compound  system  functional  remark  result
bare Ru(0001)  surface Ru atom (bonded to 9 Ru, and to N of the adsorbate; 0.1 Å above the adsorbate-free surface's top heavy atom; one of 2 alike) beside intact adsorbed Zr(NMe2)4, coverage 0.99 per nm²  r2SCAN ΔSCF on r2SCAN+rVV10 geometries  its lab check passed, but had no case like this  Ru 3d5/2 core-electron binding energy (CEBE) from E_F on a scale anchored to one measured line 279.78 eV; Ru 3d5/2 CLS relative to the substrate component -0.21 eV; Ru 3d5/2 initial-state shift vs. the substrate line -0.22 eV; final-state (screening) contribution to the Ru 3d5/2 binding energy shift from the substrate line 0.01 eV
clean RuAl(110) surface  surface Ru atom (bonded to 6 Al and 4 Ru, and to Cl of the adsorbate; 0.1 Å above the adsorbate-free surface's top heavy atom; one of 2 alike) beside intact adsorbed SiH2Cl2, at a coverage of 1.00/nm²  PBEsol ΔSCF on r2SCAN+rVV10 geometries  its lab check passed, but had no case like this; its calibration, in a metal, may not carry over; at best metastable, as a reacted form is lower  Ru 3d5/2 core-electron binding energy (CEBE) from E_F on a scale anchored to one measured line 278.70 eV